Formula  Symmetry  Case  Method  Result  measured
Cs2VF6  Cmcm  -  PBE+U  unit-cell edge length a 6.290 Å; cell parameter along the b axis 15.05 Å; c lattice constant 7.464 Å  -
Ga3Al2As5  I-4m2  -  GGA-PBE  unit-cell edge length a 4.066 Å; c lattice constant 28.65 Å; crystal density 4.471 g/cm³; average distance from each atom to its closest neighbor 2.485 Å  -
WMo3S8  Pmm2  +1% biaxial strain in the (010) plane  PBE+D3(BJ)  unit-cell edge length a 3.181 Å; cell parameter along the b axis 12.04 Å; c lattice constant 5.510 Å; crystal density 5.728 g/cm³; average distance from each atom to its closest neighbor 2.407 Å; shortest Mo–neighbor distance in the first coordination shell 2.406 Å  -
SrCaMg4  P63mc  -3% biaxial strain parallel to (0001)  GGA-PBEsol  unit-cell edge length a 6.120 Å; c lattice constant 10.34 Å; crystal density 2.228 g/cm³; average distance from each atom to its closest neighbor 3.235 Å; shortest Mg–neighbor distance in the first coordination shell 3.033 Å; largest Mg–ligand distance in the first coordination shell 3.148 Å  -
Sr2ZrTiO6  I4/m  -  GGA-PBE  unit-cell edge length a 5.678 Å; c lattice constant 8.149 Å; crystal density 5.188 g/cm³; average distance from each atom to its closest neighbor 2.120 Å  -
K2Zn3P2Br2  Ima2  -  GGA-PBE  unit-cell edge length a 14.22 Å; cell parameter along the b axis 11.64 Å; c lattice constant 6.239 Å; crystal density 3.192 g/cm³; average distance from each atom to its closest neighbor 2.613 Å; shortest K–neighbor distance in the first coordination shell 3.418 Å  -
YLu2ScO6  R3  +1% biaxial strain parallel to (11-20)  r²SCAN  unit-cell edge length a 5.686 Å; c lattice constant 15.62 Å; crystal density 6.659 g/cm³; average distance from each atom to its closest neighbor 2.159 Å; shortest Y–neighbor distance in the first coordination shell 2.191 Å; largest Y–ligand distance in the first coordination shell 2.426 Å  -
Si8C7Ge  P3m1  at 2 GPa  rev-vdW-DF2  unit-cell edge length a 3.055 Å; c lattice constant 23.21 Å; crystal density 3.376 g/cm³; average distance from each atom to its closest neighbor 1.916 Å; shortest Ge–neighbor distance in the first coordination shell 2.490 Å; largest Ge–ligand distance in the first coordination shell 2.490 Å  -
PdAuAgBi  R-3m  at 5 GPa  GGA-PBE  unit-cell edge length a 4.739 Å; c lattice constant 23.36 Å; crystal density 13.60 g/cm³; average distance from each atom to its closest neighbor 2.893 Å  -
Si3GeSn2  Imm2  -2% biaxial strain parallel to (001)  r²SCAN  unit-cell edge length a 4.018 Å; cell parameter along the b axis 4.046 Å; c lattice constant 17.97 Å; crystal density 4.483 g/cm³; average distance from each atom to its closest neighbor 2.459 Å; shortest Sn–neighbor distance in the first coordination shell 2.554 Å  -
Au4Ag  C2/m  ε_[010] = +0.5%, uniaxial  GGA-PBEsol  unit-cell edge length a 9.527 Å; cell parameter along the b axis 2.901 Å; c lattice constant 7.038 Å; crystal density 17.59 g/cm³; average distance from each atom to its closest neighbor 2.862 Å; shortest Au–neighbor distance in the first coordination shell 2.860 Å  -
PtNiAl3  P3m1  -  GGA-PBEsol  unit-cell edge length a 4.109 Å; c lattice constant 5.040 Å; crystal density 7.544 g/cm³; average distance from each atom to its closest neighbor 2.472 Å; shortest Pt–neighbor distance in the first coordination shell 2.501 Å; largest Pt–ligand distance in the first coordination shell 2.832 Å  -
TiCoGe  P-62m  +1.2% biaxial strain in the (11-20) plane  GGA-PBE  unit-cell edge length a 6.211 Å; c lattice constant 3.802 Å; crystal density 7.120 g/cm³; average distance from each atom to its closest neighbor 2.471 Å; shortest Co–neighbor distance in the first coordination shell 2.382 Å; largest Co–ligand distance in the first coordination shell 3.025 Å  unstrained TiCoGe (Fe2P type, hexagonal, P-62m): a = 6.222, c = 3.727 Å (X-ray diffraction)
K2NaBiF6  P4/mmm  at 6 GPa  GGA-PBEsol  unit-cell edge length a 4.365 Å; c lattice constant 8.669 Å; crystal density 4.264 g/cm³; average distance from each atom to its closest neighbor 2.272 Å; shortest Na–neighbor distance in the first coordination shell 2.167 Å; largest Na–ligand distance in the first coordination shell 2.183 Å  -
ZrTi3N4  Cmmm  +1% uniaxial strain along [100]  r²SCAN  unit-cell edge length a 6.215 Å; cell parameter along the b axis 12.24 Å; c lattice constant 4.339 Å; crystal density 5.851 g/cm³; average distance from each atom to its closest neighbor 2.142 Å; shortest Zr–neighbor distance in the first coordination shell 2.170 Å  -
LiFe6Ge3Si  R3m  ε_[0001] = -1.2%, uniaxial  GGA-PBE  unit-cell edge length a 5.003 Å; c lattice constant 19.11 Å; crystal density 7.071 g/cm³; average distance from each atom to its closest neighbor 2.426 Å; shortest Li–neighbor distance in the first coordination shell 2.431 Å; largest Li–ligand distance in the first coordination shell 2.433 Å  -
GaAl2BN4  P3m1  -  GGA-PBEsol  unit-cell edge length a 3.004 Å; c lattice constant 9.806 Å; crystal density 4.128 g/cm³; average distance from each atom to its closest neighbor 1.770 Å  -
ScSn2BiO6  Imm2  -4.5% biaxial strain parallel to (001)  GGA-PBE  unit-cell edge length a 5.714 Å; cell parameter along the b axis 7.898 Å; c lattice constant 6.884 Å; crystal density 6.279 g/cm³; average distance from each atom to its closest neighbor 2.062 Å; shortest O–neighbor distance in the first coordination shell 1.942 Å  -
Ru3Co6Cu5  P3m1  ε_[0001] = +1%, uniaxial  GGA-PBEsol  unit-cell edge length a 2.550 Å; c lattice constant 28.77 Å; crystal density 9.992 g/cm³; average distance from each atom to its closest neighbor 2.491 Å; shortest Co–neighbor distance in the first coordination shell 2.415 Å; largest Co–ligand distance in the first coordination shell 2.550 Å  -
1T-RhTe2  -  -  GGA-PBEsol  unit-cell edge length a 3.907 Å; c lattice constant 5.296 Å; crystal density 8.492 g/cm³; average distance from each atom to its closest neighbor 2.635 Å  a = 3.92, c = 5.41 Å (CdI2 type, high-temperature form), density = 8.26 g/cm³ (X-ray density)
PtPd2NiSi4  Pm  -  GGA-PBEsol  unit-cell edge length a 5.455 Å; cell parameter along the b axis 3.471 Å; c lattice constant 5.907 Å; crystal density 8.594 g/cm³; average distance from each atom to its closest neighbor 2.373 Å; angle between the a and c axes of the conventional cell 90.25 °  -
PbSnSTe  P4/mmm  at 2 GPa  r²SCAN  unit-cell edge length a 4.359 Å; c lattice constant 6.109 Å; crystal density 6.945 g/cm³; average distance from each atom to its closest neighbor 3.055 Å; shortest Sn–neighbor distance in the first coordination shell 3.055 Å; largest Sn–ligand distance in the first coordination shell 3.082 Å  -
TiBiFe2O6  R3  -  GGA-PBEsol  unit-cell edge length a 5.270 Å; c lattice constant 14.05 Å; crystal density 6.846 g/cm³; average distance from each atom to its closest neighbor 1.985 Å  -
B2 RhAl  -  -  r²SCAN  unit-cell edge length a 2.978 Å; crystal density 8.169 g/cm³; average distance from each atom to its closest neighbor 2.579 Å; shortest Rh–neighbor distance in the first coordination shell 2.579 Å; largest Rh–ligand distance in the first coordination shell 2.579 Å  a = 2.99 Å (CsCl type), density = 8.1 g/cm³ (X-ray)
antifluorite Na2Se  -  -  GGA-PBEsol  unit-cell edge length a 6.762 Å; crystal density 2.685 g/cm³; average distance from each atom to its closest neighbor 2.928 Å; shortest Na–neighbor distance in the first coordination shell 2.928 Å; largest Na–ligand distance in the first coordination shell 2.928 Å  a = 6.799 Å (C1), density = 2.62 g/cm³ (298 K)
Zr3C  P6322  -  GGA-PBE  unit-cell edge length a 5.741 Å; c lattice constant 5.343 Å; crystal density 6.222 g/cm³; average distance from each atom to its closest neighbor 2.303 Å  -
LiGaTe2  R3m  -  GGA-PBEsol  unit-cell edge length a 4.336 Å; c lattice constant 21.36 Å; crystal density 4.753 g/cm³; average distance from each atom to its closest neighbor 2.587 Å  -
Zn2InAl3O8  R-3m  -  GGA-PBEsol  unit-cell edge length a 5.798 Å; c lattice constant 14.82 Å; crystal density 5.246 g/cm³; average distance from each atom to its closest neighbor 1.948 Å  -
TaNbSb2  Imm2  +0.8% biaxial strain parallel to (100)  GGA-PBEsol  unit-cell edge length a 3.642 Å; cell parameter along the b axis 3.735 Å; c lattice constant 12.19 Å; crystal density 10.37 g/cm³; average distance from each atom to its closest neighbor 2.773 Å; shortest Nb–neighbor distance in the first coordination shell 2.768 Å  -
BiSbSe2Te  -  two-dimensional (2D) nanosheet  GGA-PBEsol  unit-cell edge length a 4.136 Å; average distance from each atom to its closest neighbor 2.887 Å; out-of-plane distance between the outermost atoms 7.190 Å  -
Ho2Re4Ni5  Ibam  -  GGA-PBE  unit-cell edge length a 8.185 Å; cell parameter along the b axis 16.82 Å; c lattice constant 4.824 Å  -
TiNbCo6  P4/mmm  ε_[001] = +1%, uniaxial  GGA-PBEsol  unit-cell edge length a 3.545 Å; c lattice constant 7.161 Å; crystal density 9.123 g/cm³; average distance from each atom to its closest neighbor 2.501 Å; shortest Ti–neighbor distance in the first coordination shell 2.499 Å; largest Ti–ligand distance in the first coordination shell 2.506 Å  -